formula & symmetry & system & functional & result \\
\hline
Ni3Co4 & Immm & (110) slab, 6.0 Å thick film & DFT (PBEsol) & mean distance to the nearest neighbour 2.403 Å; distance between the film's outermost nuclei 3.940 Å; shortest distance between two atoms 2.393 Å \\
Sn3CuAuCo & P-3m1 & (10-10) slab, 7.0 Å thick film & r2SCAN meta-GGA & mean distance to the nearest neighbour 2.557 Å; distance between the film's outermost nuclei 5.668 Å; shortest distance between two atoms 2.491 Å \\
SnY4Te4 & C2/m & (010) slab, 8.6 Å thick film & r2SCAN meta-GGA & mean distance to the nearest neighbour 2.980 Å; distance between the film's outermost nuclei 7.049 Å; shortest distance between two atoms 2.921 Å \\
MoTi4C4 & I4/m & (001) slab, 6.5 Å thick film & r2SCAN meta-GGA & mean distance to the nearest neighbour 2.071 Å; distance between the film's outermost nuclei 4.421 Å; shortest distance between two atoms 2.046 Å \\
PdGdSb & P63mc & (10-10) slab, 15.8 Å thick film & DFT (PBEsol) & mean distance to the nearest neighbour 2.771 Å; distance between the film's outermost nuclei 14.55 Å; shortest distance between two atoms 2.630 Å \\
TaNiGa & P-6m2 & (11-20) surface, 4.1 Å film & r2SCAN meta-GGA & mean distance to the nearest neighbour 2.529 Å; distance between the film's outermost nuclei 2.806 Å; shortest distance between two atoms 2.525 Å \\
BeCN2 & I-4m2 & (100) surface, 14.8 Å film & HSE06 hybrid DFT & mean distance to the nearest neighbour 1.336 Å; distance between the film's outermost nuclei 13.80 Å; shortest distance between two atoms 1.171 Å \\
barium hexaboride & Pm-3m & (311) slab, 6.4 Å thick film & r2SCAN meta-GGA & mean distance to the nearest neighbour 1.860 Å; distance between the film's outermost nuclei 5.468 Å; shortest distance between two atoms 1.590 Å \\
SnPb5S6 & P2/m & (110) slab, 10.8 Å thick film & r2SCAN meta-GGA & mean distance to the nearest neighbour 2.733 Å; distance between the film's outermost nuclei 9.522 Å; shortest distance between two atoms 2.595 Å \\
La3Au4Sn2 & C2/m & (010) surface, 9.4 Å film & r2SCAN meta-GGA & mean distance to the nearest neighbour 2.870 Å; distance between the film's outermost nuclei 7.722 Å; shortest distance between two atoms 2.764 Å \\
Ca2V2O7 & C2/m & (110) surface, 16.7 Å film & HSE06 hybrid DFT & mean distance to the nearest neighbour 1.799 Å; distance between the film's outermost nuclei 15.77 Å; shortest distance between two atoms 1.660 Å \\
Pt2KCsO4 & Amm2 & (010) slab, 5.1 Å thick film & r2SCAN meta-GGA & mean distance to the nearest neighbour 2.148 Å; distance between the film's outermost nuclei 3.602 Å; shortest distance between two atoms 1.956 Å \\
OsLaRb2O6 & Fm-3m & (110) slab, 9.0 Å thick film & r2SCAN meta-GGA & mean distance to the nearest neighbour 2.110 Å; distance between the film's outermost nuclei 8.479 Å; shortest distance between two atoms 1.764 Å \\
Hf2CSe & R3m & (11-20) slab, 5.1 Å thick film & r2SCAN meta-GGA & mean distance to the nearest neighbour 2.285 Å; distance between the film's outermost nuclei 4.382 Å; shortest distance between two atoms 2.126 Å \\
AlPtCaSr & R3m & (11-20) slab, 10.8 Å thick film & r2SCAN meta-GGA & mean distance to the nearest neighbour 2.749 Å; distance between the film's outermost nuclei 8.965 Å; shortest distance between two atoms 2.389 Å \\
Ag6Pd7 & R-3m & (10-11) slab, 8.8 Å thick film & r2SCAN meta-GGA & mean distance to the nearest neighbour 2.686 Å; distance between the film's outermost nuclei 8.114 Å; shortest distance between two atoms 2.586 Å \\
Ga2Ba3 & C2/c & (110) slab, 18.4 Å thick film & r2SCAN meta-GGA & mean distance to the nearest neighbour 3.075 Å; distance between the film's outermost nuclei 16.83 Å; shortest distance between two atoms 2.465 Å \\
NiTa2Se6 & C2/m & sheet, 1 layer & r²SCAN+D3(BJ) & mean distance to the nearest neighbour 2.448 Å; height between the outermost atoms 3.766 Å; lattice constant a 3.390 Å; lattice constant b 18.48 Å \\
CuNi2Co & R-3m & (11-20) slab, 7.4 Å thick film & r2SCAN meta-GGA & mean distance to the nearest neighbour 2.379 Å; distance between the film's outermost nuclei 6.154 Å; shortest distance between two atoms 2.341 Å \\
TiCaN2 & Pmmn & (100) slab, 7.2 Å thick film & HSE06 hybrid DFT & mean distance to the nearest neighbour 1.984 Å; distance between the film's outermost nuclei 5.654 Å; shortest distance between two atoms 1.771 Å \\
AlAu6Pd2 & - & (100) film, about 14 Å thick, orientation given in the ordered crystal's axes, with silver in place of the outermost gold & DFT (PBEsol) & mean distance to the nearest neighbour 2.670 Å; height between the outermost atoms 12.85 Å; distance from a replaced site to the nearest atom of the rest of the film 2.777 Å \\
ScSeS & P21 & (100) slab, 14.7 Å thick film & r2SCAN meta-GGA & mean distance to the nearest neighbour 2.448 Å; distance between the film's outermost nuclei 13.82 Å; shortest distance between two atoms 2.379 Å \\
chromium diboride & R-3m & (11-20) slab, 7.2 Å thick film & DFT (PBEsol) & mean distance to the nearest neighbour 1.819 Å; distance between the film's outermost nuclei 5.969 Å; shortest distance between two atoms 1.633 Å \\
PtScMg & P-62m & (10-10) slab, 6.1 Å thick film & r2SCAN meta-GGA & mean distance to the nearest neighbour 2.649 Å; distance between the film's outermost nuclei 4.547 Å; shortest distance between two atoms 2.592 Å \\
Zn2Cd2S3Se & R3m & (11-20) slab, 10.0 Å thick film & HSE06 hybrid DFT & mean distance to the nearest neighbour 2.398 Å; distance between the film's outermost nuclei 8.620 Å; shortest distance between two atoms 2.268 Å \\
Ge4SSe2Te & Pm & sheet, 2 layers thick & r²SCAN+rVV10 & mean distance to the nearest neighbour 2.521 Å; height between the outermost atoms 8.355 Å; mean spacing of the layers 5.559 Å \\
Zn3Mg2S4Se & Cm & (010) slab, 3.9 Å thick film & HSE06 hybrid DFT & mean distance to the nearest neighbour 2.294 Å; distance between the film's outermost nuclei 3.137 Å; shortest distance between two atoms 2.251 Å \\
CuCo & P4/nmm & (100) slab, 7.1 Å thick film & DFT (PBEsol) & mean distance to the nearest neighbour 2.381 Å; distance between the film's outermost nuclei 5.380 Å; shortest distance between two atoms 2.311 Å \\
SiBiTe3 & R-3 & sheet, 1L & HSE06+D3 & mean distance to the nearest neighbour 2.599 Å; height between the outermost atoms 3.969 Å; lattice constant a 7.271 Å \\
ordered Sr0.2Ca0.8S & C2/m & (010) slab, 8.1 Å thick film & HSE06 hybrid DFT & mean distance to the nearest neighbour 2.739 Å; distance between the film's outermost nuclei 6.145 Å; shortest distance between two atoms 2.683 Å \\
InZn2Mg3 & P4/mmm & (110) slab, 9.2 Å thick film & r2SCAN meta-GGA & mean distance to the nearest neighbour 2.851 Å; distance between the film's outermost nuclei 7.849 Å; shortest distance between two atoms 2.777 Å \\
scheelite-type cesium pertechnetate & - & (001) slab, 10.4 Å thick film & r2SCAN meta-GGA & mean distance to the nearest neighbour 1.943 Å; distance between the film's outermost nuclei 8.894 Å; shortest distance between two atoms 1.706 Å \\